Calculated properties

According to r²SCAN + spin-orbit coupling + Boltzmann transport with a constant mean free path, the bismuth palladium oxide Bi2PdO4 (I4cm, No. 108) (r2SCAN-optimized geometry) (remark: the same calculation in r2SCAN missed its lab check; it has a gap, or nearly one, in some functional, so may be no metal) has a Hall carrier concentration nH at 295 K (from the magnitude of the mean RH) of 0.609 ×10²² cm⁻³ and a Hall mobility at 295 K divided by the mean free path in nm of 1.42 cm² V⁻¹ s⁻¹. According to r²SCAN + Boltzmann transport with a constant mean free path, the lanthanum bismuth oxide La2BiO2 (I4/mmm, No. 139) (r2SCAN-optimized geometry) (remark: this method missed its lab check; so anisotropic that a polycrystal's value can lie far from the mean; numerically unsure, as it hardly conducts in one direction) has a Hall carrier concentration nH at 295 K (from the magnitude of the mean RH) of 1.38 ×10²² cm⁻³. At the LAK + Boltzmann transport with a constant mean free path level, the sodium molybdenum selenide NaMo6Se8 (R-3, No. 148) (r2SCAN-optimized geometry) (remark: the same calculation in r2SCAN missed its lab check) shows a Hall carrier concentration nH at 295 K (from the magnitude of the mean RH) of 0.535 ×10²² cm⁻³ and a Hall mobility at 295 K divided by the mean free path in nm of 2.38 cm² V⁻¹ s⁻¹. At the HSE06 + Boltzmann transport with a constant mean free path level, the calcium platinum silicide CaPtSi (P21/c, No. 14) (relaxed using the r2SCAN functional, b the shortest axis and c the longest) (remark: the same calculation in r2SCAN missed its lab check) shows a Hall carrier concentration nH at 295 K (from the magnitude of the mean RH) of 1.43 ×10²² cm⁻³ and a Hall mobility at 295 K divided by the mean free path in nm of 1.09 cm² V⁻¹ s⁻¹. According to r²SCAN + spin-orbit coupling + Boltzmann transport with a constant mean free path, CsCu4Se3 (P4/mmm) (r2SCAN structure) (remark: the same calculation in r2SCAN missed its lab check; so anisotropic that a polycrystal's value can lie far from the mean) has a Hall carrier concentration nH at 295 K (from the magnitude of the mean RH) of 0.613 ×10²² cm⁻³ and a Hall mobility at 295 K divided by the mean free path in nm of 3.01 cm² V⁻¹ s⁻¹. At the r²SCAN + Boltzmann transport with a constant mean free path level, VIr3 intermetallic (Pm-3m, No. 221) (r2SCAN-optimized geometry) (remark: this method missed its lab check; the bands' parts of the mean Hall coefficient nearly cancel, so unequal scattering could change even its sign) shows a Hall carrier concentration nH at 295 K (from the magnitude of the mean RH) of 20.2 ×10²² cm⁻³ and a Hall mobility at 295 K divided by the mean free path in nm of 0.288 cm² V⁻¹ s⁻¹. At the HSE06 + Boltzmann transport with a constant mean free path level, LaNiZn intermetallic (P-62m, No. 189) (r2SCAN-optimized geometry) (remark: the same calculation in r2SCAN missed its lab check) shows a Hall carrier concentration nH at 295 K (from the magnitude of the mean RH) of 11.5 ×10²² cm⁻³ and a Hall mobility at 295 K divided by the mean free path in nm of 0.345 cm² V⁻¹ s⁻¹. At the PBEsol + Boltzmann transport with a constant mean free path level, anti-CdI2-type silver subfluoride (r2SCAN-optimized geometry) (remark: the same calculation in r2SCAN missed its lab check; so anisotropic that a polycrystal's value can lie far from the mean) shows a Hall carrier concentration nH at 295 K (from the magnitude of the mean RH) of 3.05 ×10²² cm⁻³ and a Hall mobility at 295 K divided by the mean free path in nm of 0.886 cm² V⁻¹ s⁻¹. According to PBEsol + Boltzmann transport with a constant mean free path, Pt2CuAl intermetallic (P4/mmm, No. 123) (r2SCAN-optimized geometry) (remark: the same calculation in r2SCAN missed its lab check) has a Hall carrier concentration nH at 295 K (from the magnitude of the mean RH) of 1.03 ×10²² cm⁻³ and a Hall mobility at 295 K divided by the mean free path in nm of 2.86 cm² V⁻¹ s⁻¹. At the LAK + Boltzmann transport with a constant mean free path level, LiPdAl2 (Fm-3m) (r2SCAN structure) (remark: the same calculation in r2SCAN missed its lab check) shows a Hall carrier concentration nH at 295 K (from the magnitude of the mean RH) of 2.67 ×10²² cm⁻³ and a Hall mobility at 295 K divided by the mean free path in nm of 2.16 cm² V⁻¹ s⁻¹. According to r²SCAN + spin-orbit coupling + Boltzmann transport with a constant mean free path, the lithium lanthanum germanide LiLaGe2 (Pnma, No. 62) (relaxed using the r2SCAN functional, b the shortest axis and c the longest) (remark: the same calculation in r2SCAN missed its lab check; so anisotropic that a polycrystal's value can lie far from the mean) has a Hall carrier concentration nH at 295 K (from the magnitude of the mean RH) of 2.65 ×10²² cm⁻³ and a Hall mobility at 295 K divided by the mean free path in nm of 0.497 cm² V⁻¹ s⁻¹. At the r²SCAN + Boltzmann transport with a constant mean free path level, beta-palladium hydride (r2SCAN-optimized geometry) (remark: this method missed its lab check; the lattice has imaginary phonons at 295 K in one or more functionals) shows a Hall carrier concentration nH at 295 K (from the magnitude of the mean RH) of 24.7 ×10²² cm⁻³ and a Hall mobility at 295 K divided by the mean free path in nm of 0.282 cm² V⁻¹ s⁻¹.